First-principles data

| Crystal | Space group | Case | Theory | Remark | Substitution energy [eV] |
|---|---|---|---|---|---|
| Zn6CdS7 | R3m | substitutional I on the S site (I_S) (site 4 of 7), 1 in 21 | r2SCAN-L | doubtful: it includes the strain energy of another functional's geometry | 2.63 |